DFT results

RPBE ΔSCF on r²SCAN+rVV10 geometries gives a surface Rh atom (bonded to 9 Rh, and to O of the adsorbate; 0.1 Å above the adsorbate-free surface's top heavy atom; one of 2 alike) beside intact adsorbed hexafluoroacetylacetone (enol) on Rh(111) (clean surface) (coverage 1.01 × 10¹⁴ cm⁻²) (remark: its lab check passed, but had no case like this) a Rh 3d5/2 core-level binding energy relative to E<sub>F</sub> (calibrated against one experimental peak) of 306.82 eV and a ΔBE(Rh 3d5/2) vs. the substrate peak of -0.40 eV.